DFT results

Ta6IrRh (space group Pm-3); PET-OMat-S (machine-learned potential); Ta3Ir–Ta3Rh mixing energy (Pm-3n endmembers as reference): -0.578 meV atom⁻¹